At the MS2 level, B1-molybdenum mononitride shows a density of states within about 0.2 eV of the Fermi level of 0.846 states/eV per atom, a mean Fermi velocity of 5.901 10⁵ m/s and an energy relative to the P63/mmc structure of 409.0 meV/atom.